Simulation summary

structure with 4 atomic layers of rocksalt TaN (001) sandwiched between hcp ruthenium (0001) leads, listed from the bottom up, matched at 15:10:15 surface cells, strained by up to 1.8%, each crystal's close-packed rows turned from the last one's by 4° then 4° by r²SCAN (remark: an idealized interface) => bottom Ru net Bader charge per unit interface area -3.8 e/nm², net Bader charge per unit area of the TaN 7.6 e/nm², areal Bader charge density of the top Ru -3.8 e/nm²
hcp Ru(0001) / about 5 Å of melt-quenched TiN / hcp Ru(0001) junction, the lowest in energy of 3 small samples, listed from the bottom up, close-packed rows parallel by r²SCAN (remark: a learned potential made the glass; the film has reacted with the leads) => bottom Ru net Bader charge per unit interface area -0.8 e/nm², net Bader charge per unit area of the TiN 4.5 e/nm², areal Bader charge density of the top Ru -3.7 e/nm²
Ru(0001)/ScAl(110) junction between hcp Ru and CsCl-type ScAl, listed from the bottom up, matched at 10:4 surface cells, strained by up to 0.9%, each crystal's close-packed rows turned from the last one's by 6° by r²SCAN (remark: an idealized interface) => bottom Ru net Bader charge per unit interface area -9.2 e/nm², net Bader charge per unit area of the upper ScAl 9.2 e/nm²
hcp Ru(0001) / about 10 Å of melt-quenched Ta / hcp Ru(0001) junction, the lowest in energy of 3 small samples, listed from the bottom up, close-packed rows parallel by r²SCAN (remark: a learned potential made the glass) => bottom Ru net Bader charge per unit interface area -5.1 e/nm², net charge per unit area of the Ta from Bader analysis 10.3 e/nm², areal Bader charge density of the top Ru -5.1 e/nm²
the hcp Ru(0001) / W-terminated W5Si3-type W5Si3(110) junction, listed from the bottom up, matched at 16:3 surface cells, strained by up to 0.9%, each crystal's close-packed rows turned from the last one's by 9° by r²SCAN (remark: an idealized interface; a lower structure may exist) => bottom Ru net Bader charge per unit interface area -5.9 e/nm², net Bader charge per unit area of the upper W₅Si₃ 5.9 e/nm²